TaNbCo4 (R-3m), +3% biaxial strain in the (0001) plane by DFT-PBEsol -> N(E) within ~0.4 eV of EF 1.531 states/eV per atom, electron spin polarization in an energy window around EF -10.17 %, largest on-site spin moment 0.544 μ_B, avg. in-plane stress (+ = tension) 13.00 GPa
NiCo₂S₄ (Fd3̄m, #227), +1.6% uniaxial strain along [110], other dimensions held by DFT-PBE -> N(E) within ~0.4 eV of EF 0.553 states/eV per atom
IrNi (R3̄m, #166) by DFT-r2SCAN -> N(E) within ~0.4 eV of EF 1.300 states/eV per atom
Au by DFT-PBE -> N(E) within ~0.4 eV of EF 0.282 states/eV per atom, maximum zone-centre vibrational frequency of the computational cell 134.7 cm^-1
HfSn₃Se₈ (Pm3̄m, #221) by DFT-PBEsol -> N(E) within ~0.4 eV of EF 0.732 states/eV per atom
Mg10LiPb (P-62m) by DFT-PBE -> N(E) within ~0.4 eV of EF 0.369 states/eV per atom
Ni3S4 (Fd-3m) by DFT-PBE -> N(E) within ~0.4 eV of EF 0.563 states/eV per atom
Ta₃WMo₄N₄ (P4mm, #99), -1.5% biaxial strain in the (001) plane by DFT-r2SCAN -> N(E) within ~0.4 eV of EF 0.281 states/eV per atom
PtSSe (P1̄, #2), P-1 order with 54% unlike pairs by r2SCAN+rVV10 -> N(E) within ~0.4 eV of EF 0.151 states/eV per atom
TaNb₃S₄Se₄ (P3m1, #156), +2.4% biaxial strain in the (0001) plane by PBE+D3(BJ) (remark: doubtful: the average over energy may be far from the value at the Fermi level itself, and can even change the other way) -> N(E) within ~0.4 eV of EF 0.689 states/eV per atom
MoReSn₂S₈ (P3m1, #156) by rev-vdW-DF2 -> N(E) within ~0.4 eV of EF 0.235 states/eV per atom
Ni₅AuZn₆ (Pmmm, #47), +0.5% uniaxial strain along [100] by PW91 -> N(E) within ~0.4 eV of EF 0.343 states/eV per atom